Simulation summary

Sc2AuIn in #123, at 1 GPa | BLYP (remark: doubtful) | mean Fermi velocity: 3.145 10⁵ m/s
Li2PbGeSe4 in I-42m | PBEsol | hole mass (harmonic mean over directions): 0.495 m_e | shear modulus (Hill average): 17.51 GPa | Young's modulus (Hill average): 45.81 GPa | elastic constant C11: 71.11 GPa | elastic constant C12: 27.87 GPa | elastic constant C13: 30.06 GPa
Lu3FeSb in Pm-3m | PBEsol | density: 9.776 g/cm³ | lattice constant a: 4.923 Å | mean distance from the Lu site to its first shell of neighbours: 2.462 Å
CdIn2Te2Se2 in #5 | PET-OMAD-S (machine-learned potential) | volume: 31 Å³ per atom
Mg5ZnO6 in #123, at 1.5 GPa | mBJ | calculated smallest direct gap: 5.958 eV
Sn3TiS2Se3 in #156 | HSE06 | density of states within about 0.2 eV of the Fermi level: 0.179 states/eV per atom
LiHfIrPb in #216 | PBEsol | bulk modulus: 143 GPa
CsPbInCl6 in #149, -2.4% uniaxial strain along [11-20], other dimensions held | HSE06 | calculated smallest direct gap: 4.777 eV | energy relative to the unstrained cell: 1.640 meV/atom | uniaxial stress, positive in tension: -0.584 GPa